DFT results

We ran DFT-PBEsol on monoclinic H₈Mn₃P₂O₁₂ (P2₁/c) (remark: not the ground state; doubtful) and found that its conduction-band effective mass is 4.56 mₑ.

We ran GLLB-SC on n-butane (C₄H₁₀) (at 4 GPa) and found that its calculated minimum vertical band gap is 11.50 eV.